DFT-r2SCAN run on HfMn2Cu2Zn (space group Imm2, No. 44) (remark: doubtful: the cell and its end members may not have kept one structure) finished: mixing energy relative to HfCu4Zn and HfMn4Zn in the F-43m structure = 123.1 meV atom⁻¹